## FeLuO₃ orthoferrite, compare: mixture
PBEsol against the same mixture results
energy in PBEsol above the mixture of its competing phases: 18 meV per atom